Simulation summary

a-Ga-Zn-O (cation ratio Ga:Zn = 5:1), Ga atom (neighbours O at 1.76, 1.84 and 1.86 Å; H at 1.62 Å; nearest metal Ga at 2.95 Å; 1.62 Å from the defect) at an O vacancy holding one H (charge +1; as H on metal; the missing O was bonded to 3 Ga; nearest metals Ga at 1.7 Å, Ga at 1.8 Å, Ga at 2.2 Å, Ga at 3.5 Å and Ga at 3.5 Å)
functional: DFT-r2SCAN
remark: not checked against measurements; a learned potential made the glass; without the cell's charged background, about 0.2 eV higher per unit of positive charge; with the core hole its sign may differ
initial-state Ga 1s core-level shift (CLS) from the mean Ga binding energy in the defect-free film: 0.37 eV
ΔE<sub>B</sub>(Ga 1s, initial state) with respect to the same site in the defect-free cell: 0.38 eV

a-In-Ga-O (cation ratio In:Ga = 1:1), Ga atom (bonded to 5 O; to 6 O without the defect; 2.19 Å from the defect) at an O vacancy (charge +2; the missing O was bonded to 1 In and 2 Ga; nearest metals In at 2.1 Å, Ga at 2.2 Å, Ga at 2.3 Å, Ga at 2.7 Å and Ga at 3.2 Å)
functional: DFT-r2SCAN
remark: not checked against measurements; a learned potential made the glass; includes a lasting rearrangement of the glass; without the cell's charged background, about 0.2 eV higher per unit of positive charge; with the core hole its sign may differ
initial-state Ga 1s core-level shift (CLS) from the mean Ga binding energy in the defect-free film: -0.27 eV
ΔE<sub>B</sub>(Ga 1s, initial state) with respect to the same site in the defect-free cell: 0.01 eV

amorphous InGaZnO4 of low density (5.24 g/cm³), Ga atom (bonded to 5 O; 3.65 Å from the defect) at an O vacancy holding one H (charge -1; as H on metal; the missing O was bonded to 2 In and 2 Zn; nearest metals In at 1.7 Å, Zn at 1.8 Å, In at 2.1 Å, Zn at 2.3 Å and Ga at 3.4 Å)
functional: DFT-r2SCAN
remark: not checked against measurements; a learned potential made the glass; it may ionize in a larger cell; metals trap two of the electrons, and in HSE06 such forms are almost never as stable as charge +1; without the cell's charged background, about 0.2 eV higher per unit of positive charge; with the core hole its sign may differ
initial-state Ga 1s core-level shift (CLS) from the mean Ga binding energy in the defect-free film: -0.58 eV
ΔE<sub>B</sub>(Ga 1s, initial state) with respect to the same site in the defect-free cell: -0.02 eV

non-crystalline Ga<sub>2</sub>O<sub>3</sub>, Ga atom (bonded to 4 O; 2.78 Å from the defect) at an O vacancy holding two H (charge +2; as one H on metal and a hydroxyl; the missing O was bonded to 3 Ga; nearest metals Ga at 1.8 Å, Ga at 1.9 Å, Ga at 2.2 Å, Ga at 2.8 Å and Ga at 2.9 Å)
functional: DFT-r2SCAN
remark: not checked against measurements; a learned potential made the glass; without the cell's charged background, about 0.2 eV higher per unit of positive charge; with the core hole its sign may differ
initial-state Ga 1s core-level shift (CLS) from the mean Ga binding energy in the defect-free film: -0.07 eV
ΔE<sub>B</sub>(Ga 1s, initial state) with respect to the same site in the defect-free cell: 0.11 eV